ZrReS4 (C2/m), 2D slab, 3 layers
functional: rVV10
cleavage energy: 0.4 J/m2

Cs2MgCl4 (I4/mmm), (100) surface, 7.6 Å film
functional: r2SCAN
surface energy: 0.2 J/m2

(10-10)-oriented K4ZnSb2 surface (R-3m), 6.9 Å film
functional: LDA
work function: 2.9 eV

NbNi2Al5 (C2/m), Ni-site Fe, 1 in 8
functional: optB86b-vdW
remark: doubtful: it includes the strain energy of another functional's geometry
substitution energy: 0.4 eV

ordered Sn0.5Si0.25Ge0.25N (Cm)
functional: PBEsol
energy of formation: -0.3 eV/atom

Mg2RhGa (P63/mmc), neutral Ga-on-Rh antisite, 32-atom cell
functional: HSE06
density of states within about 0.4 eV of the Fermi level: 0.360 states/eV per atom

CsGaBr4 (Pnma), neutral vacancy on the Br sublattice (site 1 of 3), 24-atom cell
functional: LDA
net spin moment of the cell: 1 μB
largest spin moment on one atom: 0.613 μB

BaSr2Zn (P4mm), (110) surface, 11.4 Å film
functional: SCAN+rVV10
work function: 2.7 eV

(100)-oriented ScMnGe surface (P4/nmm), 9.5 Å film
functional: vdW-DF2
density of states within about 0.2 eV of the Fermi level: 0.815 states/eV per atom
spin polarisation near the Fermi level: -17.99 %
largest spin moment on one atom: 2.725 μB

ordered Ga0.4Al0.6As0.6Sb0.4 (I-4m2)
functional: LDA
mean electron mass: 0.06 m_e

Fe2CoAl (F-43m), (110) surface, 8.0 Å film
functional: PET-OMat-S (machine-learned potential)
surface energy: 2.2 J/m2

(010)-oriented La3Al2Sn2 surface (Immm), 9.1 Å film
functional: PBEsol
work function: 3.5 eV

MnNiP (P4/nmm)
functional: r2SCAN
volume: 12 Å³/atom

Sn2PtSe6 (P-31m)
functional: r2SCAN+rVV10
hole mass (harmonic mean over directions): 0.377 m_e

Li4CuNBr2 (Immm)
functional: PBEsol
shear modulus (Hill average): 20.11 GPa
Young's modulus (Hill average): 51.07 GPa
Poisson's ratio (Hill average): 0.270
longitudinal speed of sound in a polycrystal: 4.422 km/s
transverse speed of sound in a polycrystal: 2.482 km/s

Sc6Sn2O (P-3m1), neutral Sn-on-Sc antisite, 27-atom cell
functional: r2SCAN
remark: doubtful: the result may have an error that comes from the set-up or the analysis
mean outward shift of the defect site's first shell of neighbours: 0.256 Å